Calculated properties

1. C on N's site with added H near the interface of SiO2 on the polar faces of GaN, 3.9 Å inside GaN from interface 1, SiO2/GaN on the (0001) Ga face: r2SCAN meta-GGA (remark: one site in one model; not checked against measurements) H dissociation energy to an interstitial site 4.8 Å into GaN, EF at EV of GaN (positive if bound) 0.81 eV, Eb (positive = bound) vs. H_i at 4.8 Å depth in GaN, EF = (EV + EC)/2 of GaN 1.30 eV, E_bind(H) w.r.t. H_i 4.8 Å into GaN, positive if bound, EF at CBM(GaN) 1.02 eV